We ran DFT (PBEsol) on hexagonal diamond Si (P6_3/mmc) (+2% biaxial strain in the (0001) plane) and found that its transverse speed of sound in a polycrystal is 5.132 km/s and its elastic Debye temperature is 614.9 K. As measured, unstrained Si (Fd-3m) has a transverse speed of sound of 5420 m/s (average value). As measured, unstrained Si (diamond, Fd-3m) has a Debye temperature of 650 K.
When BiSc2Sb (P4/mmm) is calculated with PET-OMAD-S (machine-learned potential), the transverse speed of sound in a polycrystal is 2.289 km/s and the elastic Debye temperature is 258.6 K.
We ran DFT (PBEsol) on Sc3AlN4 (I4/mmm) (+0.5% biaxial strain in the (001) plane) and found that its transverse speed of sound in a polycrystal is 6.175 km/s and its elastic Debye temperature is 923.0 K.
We ran PET-OMAD-S (machine-learned potential) on Y3TlZn2 (P-3m1) and found that its transverse speed of sound in a polycrystal is 1.988 km/s and its elastic Debye temperature is 231.2 K.
We ran DFT (PBEsol) on Rb6TeSe2 (Immm) and found that its transverse speed of sound in a polycrystal is 1.398 km/s and its elastic Debye temperature is 131.2 K.
We ran PET-OMAD-S (machine-learned potential) on AgNa3Br4 (Pm-3m) and found that its transverse speed of sound in a polycrystal is 1.759 km/s and its elastic Debye temperature is 200.6 K.
We ran PET-OMAD-S (machine-learned potential) on Al6NbHf (Cmmm) and found that its transverse speed of sound in a polycrystal is 3.950 km/s and its elastic Debye temperature is 511.8 K.
When Sn2Si (I4_1/amd) is calculated with DFT (PBEsol), the transverse speed of sound in a polycrystal is 2.370 km/s and the elastic Debye temperature is 276.4 K.
When RbCsF2 (P4/mmm) is calculated with PET-OMAD-S (machine-learned potential), the transverse speed of sound in a polycrystal is 1.702 km/s and the elastic Debye temperature is 195.1 K.
We ran DFT (PBEsol) on Al2GaAs3 (P3m1) and found that its transverse speed of sound in a polycrystal is 3.103 km/s and its elastic Debye temperature is 361.8 K.
We ran DFT (PBEsol) on B2SbP (P-4m2) and found that its transverse speed of sound in a polycrystal is 4.725 km/s and its elastic Debye temperature is 635.0 K.
When Ti3ZrC4 (Pm-3m) is calculated with PET-OMAD-S (machine-learned potential), the transverse speed of sound in a polycrystal is 5.107 km/s and the elastic Debye temperature is 764.7 K.